Calculated properties

Task: estimate the PBE result for TaWMo2Si8 (Cmm2).
Answer: near-Fermi-level density of states (DOS, window half-width ≈ 0.4 eV) 0.237 states/eV per atom

Task: estimate the PBE result for W substituting for Nb in TaNbC2 (P-6m2) (1 in 8).
Answer: near-Fermi-level density of states (DOS, window half-width ≈ 0.4 eV) 0.407 states/eV per atom

Task: estimate the AM05 result for neutral interstitial H (H_{i}) in B2 LiHg (32-site supercell).
Answer: near-Fermi-level density of states (DOS, window half-width ≈ 0.4 eV) 0.279 states/eV per atom

Task: estimate the PBE result for Ti replacing Nb (TiNb) in TaNbCN (R3m) (site fraction 1/7).
Answer: near-Fermi-level density of states (DOS, window half-width ≈ 0.4 eV) 0.321 states/eV per atom

Q: What does PBEsol give for a neutral vacancy on the N sublattice (VN) in TaNbN2 (P-6m2) (36-site supercell) (remark: doubtful: the average over energy may be far from the value at the Fermi level itself, and can even change the other way)?
A: The near-Fermi-level density of states (DOS, window half-width ≈ 0.4 eV) is 0.269 states/eV per atom.

Task: estimate the PBEsol result for Mn replacing Ti (Mn_{Ti}) in TiVSi4 (C2) (site fraction 1/6).
Answer: near-Fermi-level density of states (DOS, window half-width ≈ 0.4 eV) 0.481 states/eV per atom, spin polarisation in the vicinity of the Fermi level -4.16 %, net μ_spin per cell 1.527 μ_B and largest on-site spin moment 1.288 μ_B

Q: What does PBE+D3(BJ) give for a neutral vacancy on the Mo sublattice (VMo) in TaMoS3Se (P3m1) (24-site supercell)?
A: The near-Fermi-level density of states (DOS, window half-width ≈ 0.4 eV) is 0.533 states/eV per atom.

Task: estimate the AM05 result for Mo substituting for Nb in AlB2-type NbB2 (P6/mmm) (1 in 8).
Answer: near-Fermi-level density of states (DOS, window half-width ≈ 0.4 eV) 0.316 states/eV per atom

Task: estimate the PBEsol result for Ga replacing Ge (GaGe) in Ti2SiGe (Pmmm) (site fraction 1/8).
Answer: near-Fermi-level density of states (DOS, window half-width ≈ 0.4 eV) 0.627 states/eV per atom

Q: What does PBEsol give for Bi replacing Sn (BiSn) (site 1 of 2) in PdAuSn8 (C2) (site fraction 1/24)?
A: The near-Fermi-level density of states (DOS, window half-width ≈ 0.4 eV) is 0.403 states/eV per atom.

Task: estimate the AM05 result for Sb replacing Si (SbSi) (next to 3 Ge, 2 Si and 5 Ti) in Ti4Ge3Si5 (C2) (x_Sb = 20%).
Answer: near-Fermi-level density of states (DOS, window half-width ≈ 0.4 eV) 0.341 states/eV per atom

Task: estimate the r2SCAN result for a neutral vacancy on the vanadium sublattice (v_{V}) (site 3 of 3) in TaVN2 (P3) (36-site supercell).
Answer: near-Fermi-level density of states (DOS, window half-width ≈ 0.4 eV) 0.246 states/eV per atom

Task: estimate the PBE result for Ti4NbRu5 (P4/m).
Answer: near-Fermi-level density of states (DOS, window half-width ≈ 0.4 eV) 0.442 states/eV per atom

Q: What does PBEsol give for N replacing C (NC) in Nb2C (P-3m1) (site fraction 1/9)?
A: The near-Fermi-level density of states (DOS, window half-width ≈ 0.4 eV) is 0.489 states/eV per atom.

Q: What does LDA give for a neutral vacancy on the Co sublattice (VCo) (next to 11 Al and 1 Co) in Co3Al8 (C2/m) (33-site supercell)?
A: The near-Fermi-level density of states (DOS, window half-width ≈ 0.4 eV) is 0.449 states/eV per atom.

Q: What does PBE give for Cu substituting for Pd in PdCoSi4 (P4/mmm) (1 in 4)?
A: The near-Fermi-level density of states (DOS, window half-width ≈ 0.4 eV) is 0.242 states/eV per atom.